When gaseous IrOI (name: iodooxoiridium) is calculated with binary-encounter-Bethe (BEB) theory on Hartree-Fock orbitals with an ωB97M-V threshold (remark: not checked against measurements; its ionization threshold is unsure; Hartree-Fock's electronic state may differ from DFT's; a ground state's spin is unsure; spin-contaminated), the total electron-impact ionization cross section at 10 eV is 0.0935 Å², the total electron-impact ionization cross section at 12 eV is 0.709 Å², the total electron-impact ionization cross section at 15 eV is 2.25 Å², the total electron-impact ionization cross section at 20 eV is 4.81 Å², the total electron-impact ionization cross section at 30 eV is 8.12 Å² and the total electron-impact ionization cross section at 50 eV is 10.6 Å².

We ran binary-encounter-Bethe (BEB) theory on Hartree-Fock orbitals with an ωB97M-V threshold on gaseous AlH2(tBu) (name: (tert-butyl)dihydridoaluminium) (remark: not checked against measurements) and found that its total electron-impact ionization cross section at 10 eV is 0.185 Å², its total electron-impact ionization cross section at 12 eV is 0.633 Å², its total electron-impact ionization cross section at 15 eV is 2.06 Å², its total electron-impact ionization cross section at 20 eV is 5.57 Å², its total electron-impact ionization cross section at 30 eV is 10.5 Å² and its total electron-impact ionization cross section at 50 eV is 14.2 Å².

When gaseous OsS (name: osmium monosulfide) is calculated with binary-encounter-Bethe (BEB) theory on Hartree-Fock orbitals with an ωB97M-V threshold (remark: not checked against measurements; Hartree-Fock's electronic state may differ from DFT's), the total electron-impact ionization cross section at 10 eV is 0.280 Å², the total electron-impact ionization cross section at 12 eV is 1.33 Å², the total electron-impact ionization cross section at 15 eV is 2.90 Å², the total electron-impact ionization cross section at 20 eV is 5.23 Å², the total electron-impact ionization cross section at 30 eV is 7.86 Å² and the total electron-impact ionization cross section at 50 eV is 9.50 Å².

We ran binary-encounter-Bethe (BEB) theory on Hartree-Fock orbitals with an ωB97M-V threshold on gaseous MoCl(CO)5 (name: pentacarbonylchloromolybdenum) (remark: not checked against measurements; Hartree-Fock's electronic state may differ from DFT's) and found that its total electron-impact ionization cross section at 10 eV is 0.262 Å², its total electron-impact ionization cross section at 12 eV is 0.989 Å², its total electron-impact ionization cross section at 15 eV is 2.73 Å², its total electron-impact ionization cross section at 20 eV is 5.71 Å², its total electron-impact ionization cross section at 30 eV is 12.0 Å² and its total electron-impact ionization cross section at 50 eV is 17.8 Å².

When gaseous TeMeBr (name: bromo(methyl)tellurium) is calculated with binary-encounter-Bethe (BEB) theory on Hartree-Fock orbitals with an ωB97M-V threshold (remark: not checked against measurements), the total electron-impact ionization cross section at 10 eV is 0.572 Å², the total electron-impact ionization cross section at 12 eV is 1.38 Å², the total electron-impact ionization cross section at 15 eV is 3.37 Å², the total electron-impact ionization cross section at 20 eV is 6.31 Å², the total electron-impact ionization cross section at 30 eV is 9.86 Å² and the total electron-impact ionization cross section at 50 eV is 12.1 Å².

We ran binary-encounter-Bethe (BEB) theory on Hartree-Fock orbitals with an ωB97M-V threshold on gaseous PMe2(NHtBu) (name: (tert-butylamino)dimethylphosphine) (remark: not checked against measurements) and found that its total electron-impact ionization cross section at 10 eV is 0.410 Å², its total electron-impact ionization cross section at 12 eV is 1.13 Å², its total electron-impact ionization cross section at 15 eV is 2.81 Å², its total electron-impact ionization cross section at 20 eV is 7.63 Å², its total electron-impact ionization cross section at 30 eV is 14.8 Å² and its total electron-impact ionization cross section at 50 eV is 20.8 Å².

We ran binary-encounter-Bethe (BEB) theory on Hartree-Fock orbitals with an ωB97M-V threshold on gaseous Ge(SiH3)4 (name: tetrakis(silyl)germane) (remark: not checked against measurements) and found that its total electron-impact ionization cross section at 10 eV is 0.322 Å², its total electron-impact ionization cross section at 12 eV is 1.71 Å², its total electron-impact ionization cross section at 15 eV is 4.68 Å², its total electron-impact ionization cross section at 20 eV is 10.2 Å², its total electron-impact ionization cross section at 30 eV is 17.4 Å² and its total electron-impact ionization cross section at 50 eV is 21.5 Å².

When gaseous Co(SiCl3)(CO)2 (name: dicarbonyl(trichlorosilyl)cobalt) is calculated with binary-encounter-Bethe (BEB) theory on Hartree-Fock orbitals with an ωB97M-V threshold (remark: not checked against measurements; its ionization threshold is unsure; Hartree-Fock's electronic state may differ from DFT's; a ground state's spin is unsure), the total electron-impact ionization cross section at 10 eV is 0.255 Å², the total electron-impact ionization cross section at 12 eV is 0.665 Å², the total electron-impact ionization cross section at 15 eV is 2.26 Å², the total electron-impact ionization cross section at 20 eV is 5.73 Å², the total electron-impact ionization cross section at 30 eV is 11.5 Å² and the total electron-impact ionization cross section at 50 eV is 16.9 Å².

We ran binary-encounter-Bethe (BEB) theory on Hartree-Fock orbitals with an ωB97M-V threshold on gaseous GeHBr (name: bromogermylene) (remark: not checked against measurements) and found that its total electron-impact ionization cross section at 10 eV is 0.123 Å², its total electron-impact ionization cross section at 12 eV is 0.724 Å², its total electron-impact ionization cross section at 15 eV is 2.33 Å², its total electron-impact ionization cross section at 20 eV is 4.50 Å², its total electron-impact ionization cross section at 30 eV is 6.98 Å² and its total electron-impact ionization cross section at 50 eV is 8.37 Å².

We ran binary-encounter-Bethe (BEB) theory on Hartree-Fock orbitals with an ωB97M-V threshold on gaseous WF5(NEt2) (name: (diethylamido)pentafluorotungsten) (remark: not checked against measurements; Hartree-Fock's electronic state may differ from DFT's) and found that its total electron-impact ionization cross section at 10 eV is 0.00758 Å², its total electron-impact ionization cross section at 12 eV is 0.216 Å², its total electron-impact ionization cross section at 15 eV is 0.639 Å², its total electron-impact ionization cross section at 20 eV is 3.13 Å², its total electron-impact ionization cross section at 30 eV is 9.27 Å² and its total electron-impact ionization cross section at 50 eV is 15.7 Å².

When gaseous Si(OH)3 (name: trihydroxosilicon) is calculated with binary-encounter-Bethe (BEB) theory on Hartree-Fock orbitals with an ωB97M-V threshold (remark: not checked against measurements), the total electron-impact ionization cross section at 10 eV is 0.217 Å², the total electron-impact ionization cross section at 12 eV is 0.430 Å², the total electron-impact ionization cross section at 15 eV is 0.768 Å², the total electron-impact ionization cross section at 20 eV is 2.11 Å², the total electron-impact ionization cross section at 30 eV is 4.55 Å² and the total electron-impact ionization cross section at 50 eV is 6.87 Å².

We ran binary-encounter-Bethe (BEB) theory on Hartree-Fock orbitals with an ωB97M-V threshold on gaseous WSCl2 (name: dichlorosulfidotungsten) (remark: not checked against measurements; Hartree-Fock's electronic state may differ from DFT's; a ground state's spin is unsure) and found that its total electron-impact ionization cross section at 10 eV is 0.110 Å², its total electron-impact ionization cross section at 12 eV is 0.396 Å², its total electron-impact ionization cross section at 15 eV is 1.96 Å², its total electron-impact ionization cross section at 20 eV is 5.53 Å², its total electron-impact ionization cross section at 30 eV is 9.91 Å² and its total electron-impact ionization cross section at 50 eV is 13.2 Å².

When gaseous Re(OH)4 (name: tetrahydroxorhenium) is calculated with binary-encounter-Bethe (BEB) theory on Hartree-Fock orbitals with an ωB97M-V threshold (remark: not checked against measurements; its ionization threshold is unsure; Hartree-Fock's electronic state may differ from DFT's), the total electron-impact ionization cross section at 10 eV is 0.105 Å², the total electron-impact ionization cross section at 12 eV is 0.319 Å², the total electron-impact ionization cross section at 15 eV is 0.936 Å², the total electron-impact ionization cross section at 20 eV is 2.99 Å², the total electron-impact ionization cross section at 30 eV is 6.56 Å² and the total electron-impact ionization cross section at 50 eV is 9.92 Å².

We ran binary-encounter-Bethe (BEB) theory on Hartree-Fock orbitals with an ωB97M-V threshold on gaseous Si(CH2Ph)Cl3 (name: (benzyl)trichlorosilane) (remark: not checked against measurements) and found that its total electron-impact ionization cross section at 10 eV is 0.315 Å², its total electron-impact ionization cross section at 12 eV is 1.04 Å², its total electron-impact ionization cross section at 15 eV is 3.21 Å², its total electron-impact ionization cross section at 20 eV is 8.85 Å², its total electron-impact ionization cross section at 30 eV is 17.2 Å² and its total electron-impact ionization cross section at 50 eV is 24.3 Å².

We ran binary-encounter-Bethe (BEB) theory on Hartree-Fock orbitals with an ωB97M-V threshold on gaseous VI4 (name: vanadium tetraiodide) (remark: not checked against measurements; its ionization threshold is unsure; Hartree-Fock's electronic state may differ from DFT's) and found that its total electron-impact ionization cross section at 10 eV is 0.406 Å², its total electron-impact ionization cross section at 12 eV is 2.08 Å², its total electron-impact ionization cross section at 15 eV is 6.61 Å², its total electron-impact ionization cross section at 20 eV is 12.6 Å², its total electron-impact ionization cross section at 30 eV is 19.1 Å² and its total electron-impact ionization cross section at 50 eV is 22.8 Å².

We ran binary-encounter-Bethe (BEB) theory on Hartree-Fock orbitals with an ωB97M-V threshold on gaseous Rh(CO)3(NO) (name: tricarbonyl(nitrosyl)rhodium) (remark: not checked against measurements; its ionization threshold is unsure; Hartree-Fock's electronic state may differ from DFT's) and found that its total electron-impact ionization cross section at 10 eV is 0.319 Å², its total electron-impact ionization cross section at 12 eV is 0.911 Å², its total electron-impact ionization cross section at 15 eV is 2.00 Å², its total electron-impact ionization cross section at 20 eV is 3.97 Å², its total electron-impact ionization cross section at 30 eV is 8.54 Å² and its total electron-impact ionization cross section at 50 eV is 13.1 Å².

When gaseous AlH3(thf) (name: trihydrido(tetrahydrofuran)aluminium) is calculated with binary-encounter-Bethe (BEB) theory on Hartree-Fock orbitals with an ωB97M-V threshold (remark: not checked against measurements), the total electron-impact ionization cross section at 10 eV is 0.104 Å², the total electron-impact ionization cross section at 12 eV is 0.987 Å², the total electron-impact ionization cross section at 15 eV is 2.51 Å², the total electron-impact ionization cross section at 20 eV is 5.72 Å², the total electron-impact ionization cross section at 30 eV is 10.5 Å² and the total electron-impact ionization cross section at 50 eV is 14.4 Å².

When gaseous InOF (name: fluorooxoindium) is calculated with binary-encounter-Bethe (BEB) theory on Hartree-Fock orbitals with an ωB97M-V threshold (remark: not checked against measurements), the total electron-impact ionization cross section at 10 eV is 0.0167 Å², the total electron-impact ionization cross section at 12 eV is 0.391 Å², the total electron-impact ionization cross section at 15 eV is 1.12 Å², the total electron-impact ionization cross section at 20 eV is 2.27 Å², the total electron-impact ionization cross section at 30 eV is 3.98 Å² and the total electron-impact ionization cross section at 50 eV is 5.88 Å².

When gaseous Ta(SiMe3)F4 (name: tetrafluoro(trimethylsilyl)tantalum) is calculated with binary-encounter-Bethe (BEB) theory on Hartree-Fock orbitals with an ωB97M-V threshold (remark: not checked against measurements; Hartree-Fock's electronic state may differ from DFT's), the total electron-impact ionization cross section at 10 eV is 0.0642 Å², the total electron-impact ionization cross section at 12 eV is 0.380 Å², the total electron-impact ionization cross section at 15 eV is 1.28 Å², the total electron-impact ionization cross section at 20 eV is 4.40 Å², the total electron-impact ionization cross section at 30 eV is 10.4 Å² and the total electron-impact ionization cross section at 50 eV is 16.0 Å².

We ran binary-encounter-Bethe (BEB) theory on Hartree-Fock orbitals with an ωB97M-V threshold on gaseous GeH(vinyl) (name: hydrido(vinyl)germanium) (remark: not checked against measurements) and found that its total electron-impact ionization cross section at 10 eV is 0.349 Å², its total electron-impact ionization cross section at 12 eV is 1.14 Å², its total electron-impact ionization cross section at 15 eV is 2.52 Å², its total electron-impact ionization cross section at 20 eV is 4.59 Å², its total electron-impact ionization cross section at 30 eV is 7.32 Å² and its total electron-impact ionization cross section at 50 eV is 9.11 Å².

When gaseous HCNH (name: iminomethyl radical) is calculated with binary-encounter-Bethe (BEB) theory on Hartree-Fock orbitals with an ωB97M-V threshold (remark: not checked against measurements), the total electron-impact ionization cross section at 10 eV is 0.0879 Å², the total electron-impact ionization cross section at 12 eV is 0.241 Å², the total electron-impact ionization cross section at 15 eV is 0.616 Å², the total electron-impact ionization cross section at 20 eV is 1.42 Å², the total electron-impact ionization cross section at 30 eV is 2.75 Å² and the total electron-impact ionization cross section at 50 eV is 3.93 Å².

We ran binary-encounter-Bethe (BEB) theory on Hartree-Fock orbitals with an ωB97M-V threshold on gaseous TiF2(NMe2)2 (name: bis(dimethylamido)difluorotitanium) (remark: not checked against measurements; Hartree-Fock's electronic state may differ from DFT's) and found that its total electron-impact ionization cross section at 10 eV is 0.250 Å², its total electron-impact ionization cross section at 12 eV is 0.770 Å², its total electron-impact ionization cross section at 15 eV is 1.77 Å², its total electron-impact ionization cross section at 20 eV is 5.18 Å², its total electron-impact ionization cross section at 30 eV is 11.4 Å² and its total electron-impact ionization cross section at 50 eV is 17.2 Å².

When gaseous AsH2(OSiMe3) (name: (trimethylsiloxy)arsine) is calculated with binary-encounter-Bethe (BEB) theory on Hartree-Fock orbitals with an ωB97M-V threshold (remark: not checked against measurements), the total electron-impact ionization cross section at 10 eV is 0.0427 Å², the total electron-impact ionization cross section at 12 eV is 0.513 Å², the total electron-impact ionization cross section at 15 eV is 1.92 Å², the total electron-impact ionization cross section at 20 eV is 5.94 Å², the total electron-impact ionization cross section at 30 eV is 11.7 Å² and the total electron-impact ionization cross section at 50 eV is 16.3 Å².

We ran binary-encounter-Bethe (BEB) theory on Hartree-Fock orbitals with an ωB97M-V threshold on gaseous FeCpH (name: (cyclopentadienyl)hydridoiron) (remark: not checked against measurements; Hartree-Fock's electronic state may differ from DFT's) and found that its total electron-impact ionization cross section at 10 eV is 0.422 Å², its total electron-impact ionization cross section at 12 eV is 1.33 Å², its total electron-impact ionization cross section at 15 eV is 2.73 Å², its total electron-impact ionization cross section at 20 eV is 5.54 Å², its total electron-impact ionization cross section at 30 eV is 9.76 Å² and its total electron-impact ionization cross section at 50 eV is 13.3 Å².

When gaseous MoH2F2 (name: difluorodihydridomolybdenum) is calculated with binary-encounter-Bethe (BEB) theory on Hartree-Fock orbitals with an ωB97M-V threshold (remark: not checked against measurements; Hartree-Fock's electronic state may differ from DFT's; a ground state's spin is unsure), the total electron-impact ionization cross section at 10 eV is 0.0195 Å², the total electron-impact ionization cross section at 12 eV is 0.107 Å², the total electron-impact ionization cross section at 15 eV is 0.501 Å², the total electron-impact ionization cross section at 20 eV is 1.67 Å², the total electron-impact ionization cross section at 30 eV is 3.88 Å² and the total electron-impact ionization cross section at 50 eV is 5.85 Å².

We ran binary-encounter-Bethe (BEB) theory on Hartree-Fock orbitals with an ωB97M-V threshold on gaseous InCl2(StBu) (name: (tert-butanethiolato)dichloroindium) (remark: not checked against measurements) and found that its total electron-impact ionization cross section at 10 eV is 0.111 Å², its total electron-impact ionization cross section at 12 eV is 0.600 Å², its total electron-impact ionization cross section at 15 eV is 2.89 Å², its total electron-impact ionization cross section at 20 eV is 8.18 Å², its total electron-impact ionization cross section at 30 eV is 15.5 Å² and its total electron-impact ionization cross section at 50 eV is 21.7 Å².

When gaseous AlH2Ph (name: dihydrido(phenyl)aluminium) is calculated with binary-encounter-Bethe (BEB) theory on Hartree-Fock orbitals with an ωB97M-V threshold (remark: not checked against measurements), the total electron-impact ionization cross section at 10 eV is 0.270 Å², the total electron-impact ionization cross section at 12 eV is 1.12 Å², the total electron-impact ionization cross section at 15 eV is 3.03 Å², the total electron-impact ionization cross section at 20 eV is 6.64 Å², the total electron-impact ionization cross section at 30 eV is 11.7 Å² and the total electron-impact ionization cross section at 50 eV is 15.6 Å².

We ran binary-encounter-Bethe (BEB) theory on Hartree-Fock orbitals with an ωB97M-V threshold on gaseous SnMe3(NCO) (name: (isocyanato)trimethyltin) (remark: not checked against measurements) and found that its total electron-impact ionization cross section at 10 eV is 0.0187 Å², its total electron-impact ionization cross section at 12 eV is 0.389 Å², its total electron-impact ionization cross section at 15 eV is 1.54 Å², its total electron-impact ionization cross section at 20 eV is 4.98 Å², its total electron-impact ionization cross section at 30 eV is 10.4 Å² and its total electron-impact ionization cross section at 50 eV is 15.0 Å².

We ran binary-encounter-Bethe (BEB) theory on Hartree-Fock orbitals with an ωB97M-V threshold on gaseous Sc(OMe)3 (name: trimethoxoscandium) (remark: not checked against measurements; Hartree-Fock's electronic state may differ from DFT's) and found that its total electron-impact ionization cross section at 10 eV is 0.0540 Å², its total electron-impact ionization cross section at 12 eV is 0.427 Å², its total electron-impact ionization cross section at 15 eV is 1.82 Å², its total electron-impact ionization cross section at 20 eV is 5.00 Å², its total electron-impact ionization cross section at 30 eV is 10.1 Å² and its total electron-impact ionization cross section at 50 eV is 14.8 Å².

We ran binary-encounter-Bethe (BEB) theory on Hartree-Fock orbitals with an ωB97M-V threshold on gaseous SeHBr (name: bromohydridoselenium) (remark: not checked against measurements) and found that its total electron-impact ionization cross section at 10 eV is 0.145 Å², its total electron-impact ionization cross section at 12 eV is 0.659 Å², its total electron-impact ionization cross section at 15 eV is 2.01 Å², its total electron-impact ionization cross section at 20 eV is 4.29 Å², its total electron-impact ionization cross section at 30 eV is 6.85 Å² and its total electron-impact ionization cross section at 50 eV is 8.51 Å².

When gaseous GeMeI2 (name: diiodo(methyl)germanium) is calculated with binary-encounter-Bethe (BEB) theory on Hartree-Fock orbitals with an ωB97M-V threshold (remark: not checked against measurements), the total electron-impact ionization cross section at 10 eV is 0.338 Å², the total electron-impact ionization cross section at 12 eV is 1.87 Å², the total electron-impact ionization cross section at 15 eV is 4.91 Å², the total electron-impact ionization cross section at 20 eV is 9.09 Å², the total electron-impact ionization cross section at 30 eV is 13.9 Å² and the total electron-impact ionization cross section at 50 eV is 16.7 Å².

When gaseous C2Cl4 (name: tetrachloroethylene) is calculated with binary-encounter-Bethe (BEB) theory on Hartree-Fock orbitals with an ωB97M-V threshold (remark: not checked against measurements), the total electron-impact ionization cross section at 10 eV is 0.105 Å², the total electron-impact ionization cross section at 12 eV is 0.427 Å², the total electron-impact ionization cross section at 15 eV is 1.67 Å², the total electron-impact ionization cross section at 20 eV is 4.99 Å², the total electron-impact ionization cross section at 30 eV is 9.92 Å² and the total electron-impact ionization cross section at 50 eV is 14.1 Å².